DFT results

Crystal  Space group  Functional  Computed band-gap energy [eV]
Na2LiGaF6  Fm-3m, #225  HSE06  8.3